Calculated properties

Q: What does DFT-HSE06 give for a (1 1 0)-oriented surface of NiAu₂ in I4/mmm (film thickness 4.0 Å) (remark: doubtful)?
A: The work function is 4.99 eV.

Q: What does AM05 give for a (100) film of Pd2Au6Al (about 14 Å thick (on the ordered crystal's own axes), with Cu for the outermost Au)?
A: The work function is 4.70 eV.

Q: What does HSE03 give for a (1 0 0)-oriented surface of Hf₂Ni₂Sn in P4₂/mnm (film thickness 14.0 Å)?
A: The work function is 3.80 eV.

Task: estimate the MS0 result for a (100) film of La2ScGe2 (about 8 Å thick (on the ordered crystal's own axes), with Lu for the outermost La).
Answer: work function 3.20 eV